Computed values

| formula | case | method | remark | result |
|---|---|---|---|---|
| γ-InSe (R3m) with Zn on 6.25% of the In sites (1.1×10²¹ cm⁻³) | bulk layered crystal, periodic array of neutral dopants, site beside 3 Se and 1 In (in its layer's lower half, along z), at the undoped r2SCAN+rVV10 lattice, site symmetry 3m | r2SCAN+rVV10 | not checked against measurements; another form is close in energy, and other methods may prefer it | average distance from Zn to its nearest neighbors 2.516 Å; minimum nearest-neighbour distance of Zn 2.462 Å; length of the longest bond between zinc and its nearest neighbours 2.678 Å; off-centre displacement of zinc 0.16 Å; magnetic moment per dopant atom 0.35 μ_B; mean nearest-neighbour distance at the substitution site in the pristine host 2.680 Å |
| F-43m phase of BAs with Zn-for-B substitution at 6.25% of the B positions (doping level 2.3×10²¹ cm⁻³) | r2SCAN cell size and shape kept as before doping, periodically spaced neutral dopants, local point group -43m | r2SCAN | not checked against measurements | average distance from Zn to its nearest neighbors 2.268 Å; off-centre displacement of zinc 0.00 Å; mean nearest-neighbour distance at the substitution site in the pristine host 2.072 Å |